Calculated properties

formula & space group & system & functional & remark & energy barrier for CO(ads) dissociation from a machine learning force field (MLFF), with structures optimised by the same model [eV] & CO dissociation TS energy from a machine-learning potential on structures it optimized [eV] \\
\hline
FeCo4Ni4 & I4/mmm & (301) surface & PET-MAD, on structures that it relaxed and DFT didn't & on (301), C next to Co, Fe and Ni, O to Co and Fe & 2.05 & -0.34 \\